With HSE, we obtain for CuCd2GaTe4 in I-42m an electronic dielectric constant of 8.23, a refr. index of 2.87, a double refraction of 0.001, a normal-incidence reflectivity from ε_∞ of 0.233 and an electronic polarizability α_e of 41.3 Å³ per formula unit.
With HSE, we obtain for KAl(CO3)(OH)2 in Cmcm an electronic dielectric constant of 2.36, a refr. index of 1.53, a double refraction of 0.130, a normal-incidence reflectivity from ε_∞ of 0.045 and an electronic polarizability α_e of 7.86 Å³ per formula unit. Measurements on it find a refractive index of 1.502 (at 589 nm, least principal value).
With r²SCAN and r²SCAN+rVV10, we obtain for Sr12Bi4PN3 in Im-3m (remark: has imaginary modes) an electronic dielectric constant of 9.89, a vibrational part of the static dielectric constant of 27.3, a refr. index of 3.14, a double refraction of 0.000, a normal-incidence reflectivity from ε_∞ of 0.268 and an electronic polarizability α_e of 108 Å³ per formula unit.
With r²SCAN, we obtain for anatase HfO2 in I41/amd an electronic dielectric constant of 3.87, a vibrational part of the static dielectric constant of 8.84, a refr. index of 1.97, a double refraction of 0.019, a normal-incidence reflectivity from ε_∞ of 0.106 and an electronic polarizability α_e of 4.91 Å³ per formula unit. In experiments on HfO2 (phase not stated), the electronic permittivity is 4 (refractive index squared) and the refractive index is 2.08 (at 480 nm).
Calculations on silver(II) hexafluoroantimonate in P-1 with HSE yield an electronic dielectric constant of 2.29, a refr. index of 1.51, a double refraction of 0.091, a normal-incidence reflectivity from ε_∞ of 0.042 and an electronic polarizability α_e of 14.7 Å³ per formula unit.
Calculations on Lu2FeS4 in Fd-3m with HSE yield an electronic dielectric constant of 5.79, a refr. index of 2.41, a double refraction of 0.000, a normal-incidence reflectivity from ε_∞ of 0.170 and an electronic polarizability α_e of 23.1 Å³ per formula unit.
With r²SCAN+U and HSE06, we obtain for BaCoTeO5 in C2/c (remark: has imaginary modes) an electronic dielectric constant of 3.68, a vibrational part of the static dielectric constant of 8.18, a refr. index of 1.92, a double refraction of 0.072, a normal-incidence reflectivity from ε_∞ of 0.099 and an electronic polarizability α_e of 13.0 Å³ per formula unit.
Calculations on CaLaPTe in R3m with HSE yield an electronic dielectric constant of 8.01, a refr. index of 2.83, a double refraction of 0.125, a normal-incidence reflectivity from ε_∞ of 0.228 and an electronic polarizability α_e of 19.9 Å³ per formula unit.
With HSE, we obtain for zinc hexathiohypodiphosphate in R-3 an electronic dielectric constant of 5.74, a refr. index of 2.40, a double refraction of 0.510, a normal-incidence reflectivity from ε_∞ of 0.169 and an electronic polarizability α_e of 28.8 Å³ per formula unit.
With r²SCAN+rVV10 and HSE06, we obtain for CoC6O2N6H8 in C2/m (remark: has imaginary modes) an electronic dielectric constant of 2.63, a vibrational part of the static dielectric constant of 1.29, a refr. index of 1.62, a double refraction of 0.331, a normal-incidence reflectivity from ε_∞ of 0.056 and an electronic polarizability α_e of 20.1 Å³ per formula unit.
With r²SCAN and r²SCAN+rVV10, we obtain for Ba2MgBi2 in Cmc21 an electronic dielectric constant of 10.1, a vibrational part of the static dielectric constant of 6.07, a refr. index of 3.17, a double refraction of 0.097, a normal-incidence reflectivity from ε_∞ of 0.271 and an electronic polarizability α_e of 35.7 Å³ per formula unit.
With HSE, we obtain for Ba4CaF10 in I4/m an electronic dielectric constant of 2.20, a refr. index of 1.48, a double refraction of 0.001, a normal-incidence reflectivity from ε_∞ of 0.038 and an electronic polarizability α_e of 18.9 Å³ per formula unit.
With r²SCAN, we obtain for thoreaulite (SnTa2O6) an electronic dielectric constant of 5.58, a vibrational part of the static dielectric constant of 53.8, a refr. index of 2.36, a double refraction of 0.191, a normal-incidence reflectivity from ε_∞ of 0.164 and an electronic polarizability α_e of 16.8 Å³ per formula unit. When it is measured, the refractive index is 2.418 (at 589 nm, middle principal value).
Calculations on CaMg3SiN4 in I4_1/a with HSE yield an electronic dielectric constant of 4.43, a refr. index of 2.10, a double refraction of 0.059, a normal-incidence reflectivity from ε_∞ of 0.127 and an electronic polarizability α_e of 13.8 Å³ per formula unit.
With r²SCAN, we obtain for RhSbS in P213 an electronic dielectric constant of 17.6, a vibrational part of the static dielectric constant of 4.97, a refr. index of 4.20, a double refraction of 0.000, a normal-incidence reflectivity from ε_∞ of 0.379 and an electronic polarizability α_e of 11.3 Å³ per formula unit.
With r²SCAN, we obtain for distrontium divanadate in C2/m an electronic dielectric constant of 3.28, a vibrational part of the static dielectric constant of 5.06, a refr. index of 1.81, a double refraction of 0.062, a normal-incidence reflectivity from ε_∞ of 0.083 and an electronic polarizability α_e of 18.6 Å³ per formula unit.
With HSE, we obtain for cubic perovskite AgZnF3 an electronic dielectric constant of 2.64, a refr. index of 1.62, a double refraction of 0.000, a normal-incidence reflectivity from ε_∞ of 0.057 and an electronic polarizability α_e of 5.34 Å³ per formula unit.
With r²SCAN and r²SCAN+rVV10, we obtain for ZnC4N2H4I2 in P2_1/m an electronic dielectric constant of 3.39, a vibrational part of the static dielectric constant of 1.11, a refr. index of 1.84, a double refraction of 0.233, a normal-incidence reflectivity from ε_∞ of 0.088 and an electronic polarizability α_e of 22.6 Å³ per formula unit.
Calculations on BaScO2F in P4/mmm with r²SCAN yield an electronic dielectric constant of 3.87, a vibrational part of the static dielectric constant of 56.7, a refr. index of 1.97, a double refraction of 0.116, a normal-incidence reflectivity from ε_∞ of 0.106 and an electronic polarizability α_e of 8.41 Å³ per formula unit.
Calculations on AgCuAl2O4 in P-6m2 with r²SCAN yield an electronic dielectric constant of 5.30, a vibrational part of the static dielectric constant of 4.29, a refr. index of 2.30, a double refraction of 0.216, a normal-incidence reflectivity from ε_∞ of 0.155 and an electronic polarizability α_e of 11.8 Å³ per formula unit.
With r²SCAN, we obtain for Bi3CuO6 in P2/m an electronic dielectric constant of 7.98, a refr. index of 2.83, a double refraction of 0.374, a normal-incidence reflectivity from ε_∞ of 0.228, an electronic polarizability α_e of 24.4 Å³ per formula unit and a frequency of the highest polar LO mode of 616 cm-1.
With r²SCAN and r²SCAN+rVV10, we obtain for BiAlS3 in P2_1/c an electronic dielectric constant of 7.39, a vibrational part of the static dielectric constant of 13.7, a refr. index of 2.72, a double refraction of 0.283, a normal-incidence reflectivity from ε_∞ of 0.214 and an electronic polarizability α_e of 19.2 Å³ per formula unit.
Calculations on NaAuF4 in I4/mcm with HSE yield an electronic dielectric constant of 2.38, a refr. index of 1.54, a double refraction of 0.044, a normal-incidence reflectivity from ε_∞ of 0.046 and an electronic polarizability α_e of 6.19 Å³ per formula unit.
With HSE, we obtain for MnInZrF7 in Cmcm an electronic dielectric constant of 2.64, a refr. index of 1.62, a double refraction of 0.023, a normal-incidence reflectivity from ε_∞ of 0.057 and an electronic polarizability α_e of 12.8 Å³ per formula unit.